First-principles data

DFT-PBEsol predicts that RbY2TlSe4 [P-6m2, no. 187] (biaxially strained by +2% in the (11-20) plane, cell otherwise fixed) has a computed smallest direct gap of 2.386 eV.
vdW-DF2 gives TiFe2Al [P4/mmm, no. 123] (-2.25% isotropic strain within the (100) plane) (remark: without LO-TO splitting) a top zone-centre optical mode of 372 cm^-1.
DFT (r2SCAN) predicts that LaBiTe [P4/nmm, no. 129] has a computed bandgap of 0.00 eV.
LAK predicts that Mg2Sc2Pt3 [R-3m] has a N(E) within ~0.2 eV of EF of 0.519 states/eV per atom.
hybrid DFT (HSE06) predicts that Au2AgCu2Zn2 [C2/m, no. 12] (remark: doubtful: it includes the strain energy of another functional's geometry) has a formation energy from the elements of -0.11 eV/atom.
DFT-PBEsol predicts that NbAl6 [C2/m, no. 12] (under uniaxial strain of -0.8% in the [001] direction) has a volume of 16.3 Å3/atom.
DFT-PBEsol predicts that RbSc2TlSe4 [P-6m2] has a volume of 25.8 Å3/atom.
PBEsol+DMFT predicts that TiPt2Al4 [R-3m, no. 166] has a largest paramagnetic-state d-shell local moment at long times of 0.604 Bohr magnetons, a highest instantaneous on-site magnetic moment of the d electrons of 1.748 Bohr magnetons and a quasiparticle mass enhancement of 1.369.
DFT (r2SCAN) gives Y2Au6Al [C2/m, no. 12] a ρ_calc of 12.75 g/cc, a ⟨dNN⟩ of 2.662 angstrom, a lattice parameter a of 10.75 angstrom, a lattice parameter b of 6.210 angstrom, a c-axis lattice parameter of 5.411 angstrom and a β (conventional cell) of 90.02 deg.
r²SCAN+D3(BJ) gives VMo3SSe7 [Pm, no. 6] a formation energy from the elements of -0.79 eV/atom.
GW (G₀W₀@PBE) predicts that Al5InP2As4 [P3m1] (+2% uniaxial strain along [1-100]) has a computed bandgap of 1.30 eV.
SG4 predicts that Zr3RuZn2 [I4/mmm] (I4/mmm order with 56% unlike pairs) (remark: doubtful: it includes the strain energy of another functional's geometry) has a relative energy E_rel (reference: P4/mmm ordering) of 28.47 meV/atom.
r²SCAN0 predicts that Hf2CN4 [P-3m1, no. 164] (+2% isotropic strain within the (0001) plane) has a computed smallest direct gap of 4.611 eV.
DFT-PBEsol predicts that Cd3AlGa2Bi3Te3 [Cm] (Cm order with 67% unlike pairs) has a computed bandgap of 0.00 eV.
SCAN predicts that MgPb3Se2Te2 [Cmmm, no. 65] (remark: doubtful: it includes the strain energy of another functional's geometry) has a formation energy from the elements of -0.59 eV/atom.
DFT-PBEsol predicts that CaPt2AlSi [P4/nmm, no. 129] has an elastic stiffness c44 of 55.71 GPa, a ν (Hill average) of 0.429 and a vL (polycrystal) of 4.082 km s⁻¹.
SevenNet-l3i5 (machine-learned potential) gives Cu2GaAlO4 [P-3m1, no. 164] (remark: without LO-TO splitting) a top zone-centre optical mode of 760 cm^-1.
r²SCAN-L gives Sc4Ga3Ge [Pmm2, no. 25] a computed bandgap of 0.00 eV.
hybrid DFT (HSE06) gives Cs2TeBr6 [Fm-3m, no. 225] (at the lattice parameters of Cs2TeI6) a computed bandgap of 3.14 eV.
MS2 predicts that GaAl3PSb3 [R3m] (remark: doubtful: it includes the strain energy of another functional's geometry) has a formation energy from the elements of -0.22 eV/atom.
r²SCAN-L predicts that HfCuIn [P-62m, no. 189] (+0.5% isotropic strain within the (0001) plane) has a computed bandgap of 0.00 eV.
SCAN gives TlFeH6 [R-3] (remark: not the ground state; doubtful: it includes the strain energy of another functional's geometry) a formation energy from the elements of 0.48 eV/atom.
DFT-PBEsol predicts that RhAuCu4 [Pmmm, no. 47] (biaxially strained by +3% in the (001) plane, cell otherwise fixed) has a N(E) within ~0.2 eV of EF of 0.785 states/eV per atom, a strain energy of 24.80 meV/atom and a mean biaxial stress (tension positive) of 9.536 GPa.
PET-MAD-S 1.6 (machine-learned potential) predicts that K4Cd4As2BiSb [I4mm, no. 107] has a formation energy from the elements of -0.52 eV/atom.